Simulation summary

With r²SCAN+rVV10, we obtain for a surface Zn atom (bonded to 4 O; 1.3 Å below the adsorbate-free surface's top heavy atom; one of 4 alike) beside intact adsorbed C2H4 on hydroxylated wurtzite ZnO(0001), with 5.6 bridging OH per nm² (coverage 0.92 per nm²) (remark: the slab has an unscreened polarization field; a bond of the surface opens) a length of the shortest zinc–oxygen bond of 1.95 Å and a maximum bond distance r_max(Zn–O) of 2.03 Å.